DFT results

At the HSE06 hybrid DFT level, substitutional Si on the Hf site in hafnium(IV) oxide [Pca2<sub>1</sub>, orthorhombic] (in its lowest form at each charge) (remark: the supercell may bias an open shell's anisotropy; not checked against measurements) shows a lowest principal value of the elastic dipole (positive if it expands the crystal) (charge -1, Fermi level at the valence band top) of 2.5 eV, a middle principal value of the elastic dipole (positive if it expands the crystal) (charge -1, Fermi level at the valence band top) of 4.2 eV and a highest principal value of the elastic dipole (positive if it expands the crystal) (charge -1, Fermi level at the valence band top) of 7.0 eV.
According to DD-r²SCAN, a pair made of substitutional Cl on the C site and an interstitial O atom in 4H-carborundum [P6<sub>3</sub>mc, hexagonal] (in its lowest form at each charge) (remark: not checked against measurements) has a lowest principal value of the elastic dipole (positive if it expands the crystal) (charge +3, Fermi level at the valence band top) of 11.4 eV, a middle principal value of the elastic dipole (positive if it expands the crystal) (charge +3, Fermi level at the valence band top) of 29.2 eV and a highest principal value of the elastic dipole (positive if it expands the crystal) (charge +3, Fermi level at the valence band top) of 48.4 eV.
At the HSE06 hybrid DFT level, a pair made of a Sb substitutional and an interstitial H atom in c-elemental silicon (in its lowest form at each charge) shows a lowest principal value of the elastic dipole (positive if it expands the crystal) (charge 0) of 7.5 eV, a middle principal value of the elastic dipole (positive if it expands the crystal) (charge 0) of 7.5 eV and a highest principal value of the elastic dipole (positive if it expands the crystal) (charge 0) of 9.0 eV.
According to DD-r²SCAN, substitutional P on the Ga site in β-gallium sesquioxide (in its lowest form at each charge) (remark: not checked against measurements) has a lowest principal value of the elastic dipole (positive if it expands the crystal) (charge +2, Fermi level at the valence band top) of -5.1 eV, a middle principal value of the elastic dipole (positive if it expands the crystal) (charge +2, Fermi level at the valence band top) of -3.9 eV and a highest principal value of the elastic dipole (positive if it expands the crystal) (charge +2, Fermi level at the valence band top) of -0.4 eV.
At the HSE06 hybrid DFT level, substitutional Na on the Al site in w-aluminium nitride (in its lowest form at each charge) (remark: not checked against measurements) shows a lowest principal value of the elastic dipole (positive if it expands the crystal) (charge -1, Fermi level at the valence band top) of 6.1 eV, a middle principal value of the elastic dipole (positive if it expands the crystal) (charge -1, Fermi level at the valence band top) of 16.3 eV and a highest principal value of the elastic dipole (positive if it expands the crystal) (charge -1, Fermi level at the valence band top) of 18.3 eV.
At the HSE06 hybrid DFT level, F on O's site next to Mg on Al's site in α-Al2O3 [R-3c] (in its lowest form at each charge) (remark: not checked against measurements) shows a lowest principal value of the elastic dipole (positive if it expands the crystal) (charge 0) of 5.8 eV, a middle principal value of the elastic dipole (positive if it expands the crystal) (charge 0) of 7.2 eV and a highest principal value of the elastic dipole (positive if it expands the crystal) (charge 0) of 10.4 eV.
According to HSE06 hybrid DFT, an interstitial Ni atom in hexagonal gallium mononitride (in its lowest form at each charge) (remark: not checked against measurements) has a lowest principal value of the elastic dipole (positive if it expands the crystal) (charge +2, Fermi level at the valence band top) of 6.2 eV, a middle principal value of the elastic dipole (positive if it expands the crystal) (charge +2, Fermi level at the valence band top) of 15.5 eV and a highest principal value of the elastic dipole (positive if it expands the crystal) (charge +2, Fermi level at the valence band top) of 15.5 eV.